- carbon on Si sites in the B20 CoSi(001) / Ti-terminated TiN(111) coincidence interface, Γ = 1/1.15 atoms/nm², 6:15 interface supercell, twisted by 0°, TiN lattice strained 1.5% and -2.4%: DFT (PBEsol) (remark: not checked against measurements; an idealized interface, with no sites tried inside the TiN; the interface was relaxed in a higher electronic state) minimum segregation energy over all sites, relative to a substitutional site in bulk CoSi (negative if bound) -2.24 eV
- Si substituting for Co at the coincidence interface of B20 CoSi(001) with O-terminated α-quartz SiO2(0001), substituting for Co 1.7 Å from the interface plane, one antisite atom per 1.54 nm², matched at 8:7 surface cells, rotated by 0°, SiO2 strained by 2.9% and 1.8%: DFT (r2SCAN) (remark: not checked against measurements; an idealized interface, with no sites tried inside the SiO2; the partner has distorted; the host has moments that may be an artifact; the interface was relaxed in a higher electronic state) segregation energy relative to a substitutional site in bulk CoSi (negative = favorable segregation) -3.49 eV